First-principles data

Formula	Case	Theory	Remark	Result
a-Ga-Zn-O (cation ratio Ga:Zn = 1:1)	O atom (bonded to 1 Ga and 3 Zn; 3.27 Å from the defect) at an O vacancy (charge +2; the missing O was bonded to 2 Ga and 1 Zn; nearest metals Zn at 2.0 Å, Ga at 2.2 Å, Ga at 2.9 Å, Zn at 3.3 Å and Ga at 3.5 Å)	LAK on r2SCAN geometries	such values missed their lab check; a learned potential made the glass	¹⁷O quadrupole coupling constant (C_Q) -2.88 MHz
a-Ga-Zn-O (cation ratio Ga:Zn = 5:1)	O atom (bonded to 2 Ga and 2 Zn; 3.99 Å from the defect) at interstitial H (charge +1; as a hydroxyl; nearest metals Ga at 2.4 Å, Ga at 2.5 Å, Ga at 2.9 Å, Ga at 3.0 Å and Ga at 3.0 Å)	LAK on r2SCAN geometries	such values missed their lab check; a learned potential made the glass; the sign means little, as η is near 1	¹⁷O quadrupole coupling constant (C_Q) -1.70 MHz
a-In-Ga-O (cation ratio In:Ga = 3:1)	O atom (bonded to 1 In and 2 Ga; 3.98 Å from the defect) at an O vacancy holding two H (charge 0; as two H on metals; the missing O was bonded to 3 In and 1 Ga; nearest metals In at 2.1 Å, Ga at 2.2 Å, In at 2.3 Å, In at 2.4 Å and In at 3.3 Å)	r2SCAN	such values missed their lab check; a learned potential made the glass	¹⁷O quadrupole coupling constant (C_Q) 4.40 MHz; asymmetry parameter η of the electric field gradient tensor 0.36
amorphous In-Ga-Zn-O (In:Ga:Zn = 2:3:1)	O atom (bonded to 2 In and 2 Ga; 2.86 Å from the defect) at an O vacancy holding two H (charge 0; as two H on metals; the missing O was bonded to 1 In and 2 Ga; nearest metals Ga at 1.8 Å, In at 2.2 Å, Ga at 2.4 Å, Ga at 3.4 Å and Ga at 3.8 Å)	LAK on r2SCAN geometries	such values missed their lab check; a learned potential made the glass	¹⁷O quadrupole coupling constant (C_Q) -3.40 MHz
a-In-Ga-O (cation ratio In:Ga = 1:5)	O atom (bonded to 1 In and 2 Ga; 3.55 Å from the defect) at interstitial H (charge +1; as a hydroxyl; nearest metals Ga at 2.5 Å, Ga at 2.6 Å, In at 2.8 Å, Ga at 2.8 Å and In at 2.9 Å)	HSE06 on r2SCAN geometries	such values missed their lab check; a learned potential made the glass	¹⁷O quadrupole coupling constant (C_Q) 5.96 MHz
a-In-Ga-O (cation ratio In:Ga = 1:1)	O atom (bonded to 2 In and 1 Ga; 3.05 Å from the defect) at an O vacancy (charge 0; the missing O was bonded to 1 In and 2 Ga; nearest metals Ga at 1.5 Å, In at 1.6 Å, Ga at 2.6 Å, Ga at 3.3 Å and In at 3.4 Å)	HSE06 on r2SCAN geometries	such values missed their lab check; a learned potential made the glass	¹⁷O quadrupole coupling constant (C_Q) 5.11 MHz
a-In-Ga-O (cation ratio In:Ga = 2:1)	O atom (bonded to 1 In and 2 Ga; 3.11 Å from the defect) at interstitial H (charge -1; as H on metal; nearest metals Ga at 1.6 Å, In at 2.3 Å, In at 2.9 Å, In at 3.5 Å and In at 3.6 Å)	r2SCAN	such values missed their lab check; a learned potential made the glass; usually not the lowest form at this charge; includes a lasting rearrangement of the glass	¹⁷O quadrupole coupling constant (C_Q) 4.36 MHz; asymmetry parameter η of the electric field gradient tensor 0.28
amorphous In-Ga-Zn oxide (In:Ga:Zn = 2:1:3)	O atom (bonded to 4 Zn; 3.16 Å from the defect) at an O vacancy (charge +2; the missing O was bonded to 1 Ga and 3 Zn; nearest metals Zn at 2.3 Å, Zn at 2.4 Å, Zn at 2.6 Å, Ga at 3.0 Å and Zn at 3.4 Å)	LAK on r2SCAN geometries	such values missed their lab check; a learned potential made the glass	¹⁷O quadrupole coupling constant (C_Q) -3.16 MHz
amorphous In-Ga-Zn oxide (In:Ga:Zn = 1:4:1)	O atom (bonded to 3 Ga; 2.75 Å from the defect) at an O vacancy holding one H (charge -1; as H on metal; the missing O was bonded to 1 In and 2 Ga; nearest metals In at 1.8 Å, Ga at 1.8 Å, Ga at 2.4 Å, Ga at 3.2 Å and Ga at 3.3 Å)	HSE06 on r2SCAN geometries	such values missed their lab check; a learned potential made the glass; metals trap two of the electrons, and in HSE06 such forms are almost never as stable as charge +1	¹⁷O quadrupole coupling constant (C_Q) 5.23 MHz